First-principles data

trigonal Te (space group P3<sub>1</sub>21, trigonal), neutral Te vacancy, supercell size: 27 atoms by GGA-PBE → mean outward relaxation of the nearest neighbours around the defect -0.071 angstrom, maximum atomic displacement in the host lattice 0.202 angstrom
(100)-oriented Sr<sub>2</sub>HfZrO<sub>6</sub> surface (space group I4/m, tetragonal), film 8.6 angstroms in thickness by r²SCAN (remark: doubtful: it includes the strain energy of another functional's geometry) → E<sub>surf</sub> 1.4 J/m^2
WMoS3Se (space group Cm), sheet, 1 layer by HSE06@PBE → computed minimum direct band gap 2.206 eV
Zr<sub>2</sub>Se<sub>2</sub>TeS, nanosheet by MACE-MPA-0 (machine-learned potential) (remark: doubtful: the cell and its end members may not have kept one structure) → ΔE<sub>mix</sub> vs. isostructural 2D ZrSeTe and 2D ZrSeS 9.381 meV per atom